Computed values

Crystal  System  Method  Remark  Result
H transfer from adsorbed SiH$_3$N(CH$_3$)$_2$ to the Si/Ti-terminated C54-TiSi$_2$(131) surface (unit cell with a < b < c) to give SiH$_2$N(CH$_3$)$_2$* and H*  -  harmonic transition-state theory on rev-vdW-DF2  this method missed its lab check on barriers  log10 of the forward rate constant in s⁻¹ (200 °C) 13.0; log10 of the forward rate constant in s⁻¹ (300 °C) 13.1; log10 of the forward rate constant in s⁻¹ (400 °C) 13.1; log10 of the backward rate constant in s⁻¹ (300 °C, per site at unit coverages) 7.3; log10 of the reaction probability per collision from the gas (300 °C) 0.0
reaction Al(N(CH3)2)2(iPr-amd)* → Al(N(CH3)2)(iPr-amd)* + N(CH3)2* on Al-terminated θ-CuAl2(001)  iPr-amd: N,N'-diisopropylacetamidinate  harmonic transition-state theory on RPBE//rev-vdW-DF2  -  log10 of the forward rate constant in s⁻¹ (200 °C) 7.9; log10 of the forward rate constant in s⁻¹ (300 °C) 8.8; log10 of the forward rate constant in s⁻¹ (400 °C) 9.4; log10 of the backward rate constant in s⁻¹ (300 °C, per site at unit coverages) 4.0; log10 of the reaction probability per collision from the gas (300 °C) -13.6
reaction Mo(PhEt)2* + O* → Mo(PhEt)* + cyclo[C(CH2CH3)(O)CHCHCHCHCH]* on Mo(321)  PhEt: ethylbenzene  harmonic transition-state theory on r2SCAN+rVV10//rev-vdW-DF2  the same calculation in rev-vdW-DF2 missed its lab check on barriers; close to its periodic image, so may depend on the cell's size; the saddle is only one stage's, and another may be higher; DFT didn't follow the whole path  log10 of the forward rate constant in s⁻¹ (200 °C, per site at unit coverages) -14.2; log10 of the forward rate constant in s⁻¹ (300 °C, per site at unit coverages) -9.6; log10 of the forward rate constant in s⁻¹ (400 °C, per site at unit coverages) -6.4; log10 of the backward rate constant in s⁻¹ (300 °C, per site at unit coverages) 0.5
the reaction Ir(C2H4)(Cp)* → Ir(C2H4)* + (Cp)* on Al/Ir-terminated IrAl(110)  -  harmonic transition-state theory on RPBE//rev-vdW-DF2  -  log10 of the forward rate constant in s⁻¹ (200 °C) 6.6; log10 of the forward rate constant in s⁻¹ (300 °C) 7.7; log10 of the forward rate constant in s⁻¹ (400 °C) 8.5; log10 of the backward rate constant in s⁻¹ (300 °C, per site at unit coverages) 5.2
SiHBr$_2$* → SiBr$_2$* + H* on the Si-terminated (10-11) surface of hexagonal MoSi$_2$  -  harmonic transition-state theory on optB88-vdW//rev-vdW-DF2  the same calculation in rev-vdW-DF2 missed its lab check on barriers; the surface itself rearranges; no saddle, as the path falls straight to the products  log10 of the forward rate constant in s⁻¹ (200 °C) 13.0; log10 of the forward rate constant in s⁻¹ (300 °C) 13.0; log10 of the forward rate constant in s⁻¹ (400 °C) 12.9
reaction Rh(acac)(cod)* → Rh(acac)* + cod* on Rh(211) precovered with 11.2 H per nm²  1.78 nm² cell, acac: acetylacetonate, cod: 1,5-cyclooctadiene  harmonic transition-state theory on optB88-vdW//rev-vdW-DF2  the same calculation in rev-vdW-DF2 missed its lab check on clean surfaces' barriers; a lower path may have been missed; only an estimate, as no saddle converged; may be too fast, as any rise to the separated fragments isn't counted  log10 of the forward rate constant in s⁻¹ (200 °C) 4.8; log10 of the forward rate constant in s⁻¹ (300 °C) 6.2; log10 of the forward rate constant in s⁻¹ (400 °C) 7.2; log10 of the reaction probability per collision from the gas (300 °C, if the layer doesn't block it) 0.0
reaction Ta(CH$_3$)$_3$Cl$_2$* + AlI$_2$* → Ta(CH$_3$)$_3$Cl* + AlClI$_2$* on the Al-terminated Al$_3$Ta(110) surface  -  harmonic transition-state theory on RPBE//rev-vdW-DF2  an adsorbed state has a lower form, perhaps behind a barrier; only an estimate, as no saddle converged  log10 of the forward rate constant in s⁻¹ (200 °C, per site at unit coverages) 7.8; log10 of the forward rate constant in s⁻¹ (300 °C, per site at unit coverages) 8.7; log10 of the forward rate constant in s⁻¹ (400 °C, per site at unit coverages) 9.3
reaction Al(CH3)2Cl* + TiI4* → Al(CH3)2ClI* + TiI3* on the Al-terminated Al3Ti(110) surface  -  harmonic transition-state theory on r2SCAN+rVV10//rev-vdW-DF2  the same calculation in rev-vdW-DF2 missed its lab check on barriers; an adsorbate has partly split; may include the slab's own magnetism; close to its periodic image, so may depend on the cell's size; only an estimate, as no saddle converged  log10 of the forward rate constant in s⁻¹ (200 °C, per site at unit coverages) 11.5; log10 of the forward rate constant in s⁻¹ (300 °C, per site at unit coverages) 11.6; log10 of the forward rate constant in s⁻¹ (400 °C, per site at unit coverages) 11.6
the reaction Ti(CH3CH(CH3)O)3(CH3C(CH3)O)* → Ti(CH3CH(CH3)O)3* + CH3C(CH3)O* on Al-terminated γ-TiAl(110)  -  harmonic transition-state theory on RPBE//rev-vdW-DF2  the barrier may be too low, as DFT didn't follow the whole path  log10 of the forward rate constant in s⁻¹ (200 °C) 3.8; log10 of the forward rate constant in s⁻¹ (300 °C) 5.5; log10 of the forward rate constant in s⁻¹ (400 °C) 6.7; log10 of the backward rate constant in s⁻¹ (300 °C, per site at unit coverages) 0.8
bond scission in Ta(HBr)(NH$_2$)Br$_3$* to give Ta(NH$_2$)Br$_3$* and HBr* on the N-terminated ε-TaN(10-11) slab  -  harmonic transition-state theory on rev-vdW-DF2  this method missed its lab check on barriers; no saddle was found on the path  log10 of the forward rate constant in s⁻¹ (200 °C) 13.0; log10 of the forward rate constant in s⁻¹ (300 °C) 13.1; log10 of the forward rate constant in s⁻¹ (400 °C) 13.1; log10 of the backward rate constant in s⁻¹ (300 °C, per site at unit coverages) 4.5
the reaction CH2N(CH)CHC* → CH2N(C)CHC* + H* on Ni-terminated δ-Ni2Si(100) (axes b < a < c)  -  harmonic transition-state theory on RPBE//rev-vdW-DF2  -  log10 of the forward rate constant in s⁻¹ (200 °C) 3.8; log10 of the forward rate constant in s⁻¹ (300 °C) 5.4; log10 of the forward rate constant in s⁻¹ (400 °C) 6.6; log10 of the backward rate constant in s⁻¹ (300 °C, per site at unit coverages) 8.2
bond scission of adsorbed Ir(CH$_2$CHCH$_2$)$_2$ that gives Ir(CH$_2$CHCH$_2$)(CH$_2$CCH$_2$)* and H* on iridium (111)  -  harmonic transition-state theory on optB88-vdW//rev-vdW-DF2  the same calculation in rev-vdW-DF2 missed its lab check on barriers; the barrier may be far too high, as the path may not begin at the reactant's lowest pose  log10 of the forward rate constant in s⁻¹ (200 °C) 8.0; log10 of the forward rate constant in s⁻¹ (300 °C) 8.9; log10 of the forward rate constant in s⁻¹ (400 °C) 9.6; log10 of the backward rate constant in s⁻¹ (300 °C, per site at unit coverages) 6.0